Simulation summary

Q: What does r2SCAN+rVV10 give for Cu$_5$Ag (space group P$\bar{6}$m2)?
A: The volume is 12.4 Å³ per atom.

Task: estimate the MACE-MPA-0 (machine-learned potential) result for HfNb2Mn (space group Immm).
Answer: volume 17.0 Å³ per atom

Q: What does LDA give for TaVPd2Al2 (space group P-4m2) (remark: without LO-TO splitting)?
A: The top optical phonon is 331 cm⁻¹.

Q: What does HSE give for MgZrN$_2$ (space group R$\bar{3}$m)?
A: The theoretical smallest direct gap is 3.185 eV.